Simulation summary

| crystal | case | method | remark | electron-impact ionisation rate coefficient for Maxwellian electrons at kT = 2 eV [m³/s] | electron-impact ionisation rate coefficient for Maxwellian electrons at kT = 3 eV [m³/s] | electron-impact ionisation rate coefficient for Maxwellian electrons at kT = 5 eV [m³/s] | electron-impact ionisation rate coefficient for Maxwellian electrons at kT = 10 eV [m³/s] |
|---|---|---|---|---|---|---|---|
| gaseous EtCpH | name: 1-ethylcyclopentadiene | binary-encounter-Bethe (BEB) theory on G0W0 levels//ωB97X-D3(BJ) | not checked against measurements | 6e-16 | 4.2e-15 | 2.6e-14 | 1.3e-13 |